First-principles data

Q: What does r2SCAN+rVV10 shifted to the HSE06 gap give for Tl2SrTa2O7 in C2/m?
A: The refractive index n (λ → ∞) is 2.24, the high-frequency dielectric constant ε∞ is 5.03, the n at 589 nm is 2.32, the long-wavelength Δn is 0.095, the birefringence (λ = 589 nm) is 0.110 and the Abbe number Vd is 22.

Q: What does DFT-r2SCAN give for orthorhombic LaYCu10 in Pmmm, no. 47?
A: The formation energy is -0.17 eV atom⁻¹.

Q: What does DFT-r2SCAN give for K2MnH5 in P4/mmm?
A: The shortest Mn–H bond length is 1.69 Å and the shortest K–H bond length is 2.84 Å.

Q: What does DFT-r2SCAN give for orthorhombic Pd7Te4 in P21212, no. 18?
A: The Fermi-level density of states g(EF) in the presence of SOC is 0.45 per eV per atom.

Task: estimate the DFT-r2SCAN result for monoclinic Ca3HfZr2As6 in C2/m, no. 12.
Answer: 46 component of the elastic stiffness tensor in Voigt notation 19.5 GPa

Q: What does DFT-r2SCAN give for tetragonal La2Ir4InAs3 in P-4m2, no. 115?
A: The ratio of absorption cross-section to particle volume for a small sphere suspended in water at wavelengths of 400 to 700 nm is 13 μm²/μm³ and the ratio of absorption cross-section to particle volume for a small sphere suspended in water at wavelengths of 700 to 1350 nm is 5.6 μm²/μm³.

Task: estimate the r2SCAN + spin-orbit coupling result for trigonal AgRhMo2O8 in P-3m1, no. 164.
Answer: spin-orbit-induced spin splitting in the valence band 0.00 meV, valence-band spin-splitting constant 0.00 eV Å, SOC-induced conduction-band spin splitting 0.00 meV and conduction-band spin-splitting coefficient α 0.00 eV Å

Q: What does DFT-r2SCAN give for tetragonal HfPd6Sb in P4/mmm, no. 123?
A: The cell volume per atom is 16.0 Å3/atom.

Q: What does DFT-r2SCAN give for LaAlSe2 in Pm?
A: The me* (4° from [100]) is 0.37 m0, the me* along b is 0.43 m0 and the me* (4° from c*) is 0.89 m0.

Task: estimate the r2SCAN+rVV10 result for monoclinic Cs3CeY2S6 in C2/m, no. 12.
Answer: VB1–VB2 splitting in the spin channel of the VBM 1.99 eV and separation of the valence-band edges of the two spin channels 1.97 eV

Q: What does r2SCAN+U give for Na2ScPuO6 in R-3?
A: The net spin moment is 0.00 Bohr magnetons per atom.

Q: What does DFT-r2SCAN give for orthorhombic HfNiGa2 in Cmcm, no. 63?
A: The interband ε2 at 3 eV is 15 and the interband ε2 at 5 eV is 13.

Task: estimate the DFT-r2SCAN result for G-phase V6Ni16Si7.
Answer: density of electronic states at εF 0.64 per eV per atom

Q: What does DFT-r2SCAN give for TaBe12 in I4/mmm?
A: The bulk resistivity times mean free path along the axis where the product is largest is 21.1 ×10⁻¹⁶ Ω m².

Q: What does DFT-r2SCAN give for double perovskite Gd2MgIrO6?
A: The magnitude of the Gd spin magnetic moment with spin-orbit coupling is 6.82 Bohr magnetons and the net spin moment μS from a spin-orbit calculation is 13.13 μB per formula unit.

Q: What does DFT-r2SCAN give for tetragonal K2BiUO6 in P4/m, no. 83?
A: The Vzz at the K nucleus is 1.08 ×10²¹ V/m², the quadrupole asymmetry parameter for potassium is 0.01, the K quadrupolar coupling constant CQ (absolute value) is 1.57 MHz and the frequency of the uppermost K NQR line is 0.787 MHz.

Q: What does DFT-r2SCAN give for triclinic C16H20INO2 in P-1, no. 2?
A: The r²SCAN bandgap excluding SOC is 1.86 eV.

Task: estimate the DFT-r2SCAN result for orthorhombic ordered PtSn0.5Si0.5 in Pmmn, no. 59.
Answer: cell volume per atom 18.0 Å3/atom

Task: estimate the DFT-r2SCAN result for monoclinic Pd5Se2 in C2/c, no. 15.
Answer: 450 nm reflectance 45 %, 550 nm reflectance 48 %, 633 nm reflectance 53 % and 650 nm reflectance 54 %

Task: estimate the DFT-r2SCAN result for rhombohedral MgTi3Ni4 in R-3m, no. 166.
Answer: bulk resistivity times mean free path along the axis where the product is largest 24.0 ×10⁻¹⁶ Ω m²

Q: What does DFT-HSE06 give for C3H9N9O in P21?
A: The theoretical band gap Eg is 4.94 eV.

Q: What does DFT-r2SCAN give for hexagonal La2Mg6Si3 in P-62m, no. 189?
A: The shortest Mg–Si bond length is 2.63 Å and the shortest La–Si bond length is 3.35 Å.

Q: What does r2SCAN+U+rVV10 give for monoclinic KHgNiCl6 in C2, no. 5?
A: The effective hole mass along a direction 3° from the a axis is 2.7 m0, the m*h,b is 5.1 m0 and the mh* (3° from c*) is 30 m0.

Task: estimate the r2SCAN+rVV10 result for triclinic AgAlBrCl3 in P1, no. 1.
Answer: ⟨V_Bader⟩(Ag) 23.7 Å³, ⟨V_Bader⟩(Al) 4.7 Å³, ⟨V_Bader⟩(Br) 38.1 Å³ and ⟨V_Bader⟩(Cl) 32.7 Å³